Calculated properties

Calculations on the (100) surface plane of Al3 As1 P2 [Imm2] (5.9 Å slab) with PBE+D3(BJ) yield an ionization potential (IP) of 5.61 eV.

With PBEsol, we obtain for Ge1 N4 Sn2 [P2_1/m] a volume per atom of 15.1 Å³ per atom.

Calculations on the (0001) surface plane of corundum-type vanadium sesquioxide [R-3c] (9.6 Å slab) with AM05 yield a DOS near E_F (about ±0.2 eV) of 0.581 states/eV per atom, a spin polarisation near the Fermi level of 52.29 % and a maximum site-projected spin moment of 2.023 Bohr magnetons.

With HSE06, we obtain for the (10-10) surface plane of In1 N3 Sc2 [P-3m1] (11.1 Å slab) a CBM depth below vacuum of 3.18 eV.

Calculations on a two-dimensional crystal of Sc2 Se1 Te2 [R-3m] (layer count 1) with LDA yield a CBM depth below vacuum of 5.25 eV.

With PBE+D3(BJ), we obtain for Al2 Ga1 In1 O8 Zn2 [C2/m] (remark: doubtful: it includes the strain energy of another functional's geometry) a heat of formation of -2.12 eV per atom.

With PBEsol, we obtain for the (010) surface plane of Ge1 Ni1 Pd1 Si1 [Pmc2_1] (11.9 Å slab) a specific surface energy of 1.85 J/m².

Calculations on the (110) surface plane of rock-salt hafnium carbide (6.5 Å slab) with PET-MAD-S 1.6 (machine-learned potential) yield a specific surface energy of 3.64 J/m². As measured, HfC (phase not stated) has a mean surface energy of 2.13 J/m² (1723 K, multiphase equilibrium).

Calculations on the (001) surface of Ti2VC3 [Immm] (18.0 Å film) with rev-vdW-DF2 (remark: doubtful: it includes the strain energy of another functional's geometry) yield a specific surface energy of 3.82 J/m².

With r2SCAN+D3(BJ), we obtain for I1 Mo1 P1 [P6_3mc] a calculated E_gap of 0.00 eV.

With PBEsol, we obtain for the (100) surface of BaAl4 [I4/mmm] (9.0 Å film) a DOS near E_F (about ±0.2 eV) of 0.485 states/eV per atom.

Calculations on Al1 Ga1 In2 N6 Sc2 [Cm] with PET-OMAD-S (machine-learned potential) yield a volume per atom of 13.4 Å³ per atom.

Calculations on a (11-20)-oriented film of vanadium nitride (t ≈ 8 Å, outermost V atoms replaced with W) with PBEsol (remark: doubtful) yield a DOS near E_F (about ±0.2 eV) of 0.440 states/eV per atom.

Calculations on a (11-20)-oriented film of C1 Se1 Y2 (around 7 Å in thickness, indices relative to the ordered structure's axes, outermost Se exchanged for Te) with PBEsol yield a CBM depth below vacuum of 3.00 eV.

Calculations on the N_{C} defect in rock-salt titanium carbide [Fm-3m] (site fraction 1/16) with PBEsol yield a DOS near E_F (about ±0.4 eV) of 0.169 states/eV per atom.

With PBE, we obtain for the (010) surface plane of zirconium titanate [Pc] (5.0 Å slab) a CBM depth below vacuum of 4.48 eV.

With PBE, we obtain for a neutral Ru-on-La antisite in LaRu2P2 [I4/mmm] (25-atom cell) a DOS near E_F (about ±0.4 eV) of 0.442 states/eV per atom.

Calculations on a sheet of Hg2PBr [R3m] (2 layers) with PBE+D3(BJ) yield an energy of cleavage of 0.34 J/m².

With RPBE, we obtain for the Ge_{B} defect in a sheet of boron nitride (site fraction 1/16) (remark: doubtful) a CBM depth below vacuum of 3.92 eV.

Calculations on the (100) surface plane of Cd1 Hg1 S2 [Pca2_1] (3.6 Å slab) with PBEsol yield a specific surface energy of 0.24 J/m².

With r2SCAN, we obtain for the (100) surface plane of zirconium germanate [I-4m2] (7.7 Å slab) (remark: doubtful: it includes the strain energy of another functional's geometry) a specific surface energy of 0.95 J/m².

With PBE, we obtain for a (110)-oriented film of barium sulfide (t ≈ 11 Å, outermost Ba atoms replaced with Pb) an ionization potential (IP) of 5.18 eV.

Calculations on the (11-20) surface plane of Al1 In1 N2 [P3m1] (4.9 Å slab) with PBE0@PBE yield a calculated smallest direct gap of 2.527 eV. Measurements on Al0.5In0.5N (alloy, wurtzite, P63mc) find an optical gap of 2.56 eV (film, sputtered on sapphire, degenerate n-type 10^20-10^21 cm-3, Burstein-Moss shifted).

Calculations on Bi1 Sb1 V3 [R-3m] with SCAN yield a DOS near E_F (about ±0.4 eV) of 0.811 states/eV per atom.